Simulation summary

| Crystal | Symmetry | Case | Theory | Remark | Result |
|---|---|---|---|---|---|
| (001)Si/Si4O5N2 structure | - | O atom (bonded to 2 Si at 1.64 Å with an angle of 166°; 2.2 Å from the defect's centre; 0.4 Å into the amorphous Si4O5N2 from the interface) at an N vacancy (charge 0; spin moment 1 μB; 0.4 Å into the amorphous Si4O5N2 from the interface) in a stack | PBEsol ΔSCF on HSE06 geometries | atoms' shifts narrowly missed their lab check; one small model of the interface; the mean of any spin-split line | change in the same atom's O 1s binding energy on introducing the defect -0.06 eV |
| (CH3)3CNH2* dissociation to CH3C(CH2)(CH3)NH2* and H* on the PhEt-covered Ru(0001) surface (1.3 PhEt/nm²) | - | 1.59 nm² cell, PhEt: ethylbenzene | optB88-vdW//rev-vdW-DF2 | the same calculation in rev-vdW-DF2 missed its lab check on clean surfaces' barriers | intrinsic activation energy of the surface step, from the adsorbed reactant 0.79 eV |
| the reaction MoI4* + SiI3* → MoI3* + SiI4* on Si-terminated Mo5Si3(110) | - | - | rev-vdW-DF2 | this method puts whole depositions too far uphill | reaction energy relative to isolated adsorbed species, without coadsorbate interactions -1.78 eV |
| initially bare W(110), then modified (added H: 7.1 per nm²) | - | recoil ejection of H from the surface, kick along the outward normal to the H atom, which has 3 H-W bonds to the surface and is outermost, 0.85 nm² cell at 0 K, one trajectory after a recoil of 3.254 eV | r2SCAN molecular dynamics | - | hydrogen height increase Δh at 2.22 fs 0.54 angstrom; hydrogen height increase Δh at 4.83 fs 1.06 angstrom; hydrogen height increase Δh at 8.44 fs 1.58 angstrom; hydrogen height increase Δh at 12.9 fs 2.01 angstrom; hydrogen height increase Δh at 20.33 fs 2.51 angstrom |
| amorphous In-Ga-Zn-O (In:Ga:Zn = 1:4:1) | - | O atom (bonded to 3 Ga at 1.86 to 1.99 Å), quenched sample no. 5, free of defects | HSE06 on r2SCAN geometries | such values missed their lab check; a learned potential made the glass | ¹⁷O quadrupole coupling C_Q (eQV_zz/h) 5.69 MHz |
| MoN | Pnma | F_i migration, parallel to [010] (fastest direction), F2 pressure of 1 bar, dilute-solution approximation, ignoring compound precipitation | r2SCAN + harmonic transition-state theory | not checked against measurements; the defect's cell may have distorted, which slightly raises its energy; the small cell strains the saddle, raising its energy | log₁₀[Φ/(atoms m⁻¹ s⁻¹)] at 100 °C -24.9; log₁₀[Φ/(atoms m⁻¹ s⁻¹)] at 400 °C -6.1; log₁₀[Φ/(atoms m⁻¹ s⁻¹)] at 800 °C 2.7 |
| clean hexagonal La2O3(0001) | - | band of the rock of CH3 bonded to N (mixed with the antisymmetric N-C stretch of CH3 bonded to N; the 3rd highest in wavenumber of 4 such; one mode per cell) at the reacting site after the step SiMe3(NMe2) → SiMe3* + NMe2*, 1.2 nm² surface cell | r2SCAN+rVV10 | the product may have lower forms | portion of the band attributable to the stated motion 65 % |
| Si vacancy near the Al2O3/Si(001) interface | - | 4.6 Å into the Si from interface 2, the lower (001) face of Si against Al2O3, at a site bonded to 4 Si | r2SCAN | one site in one model; a nearby site is lower; a lower state of another sort isn't counted; not converged with the cell's size; the same calculation in HSE06 missed its lab check | effective Hubbard correlation energy U of the defect at charge -1 -0.01 eV |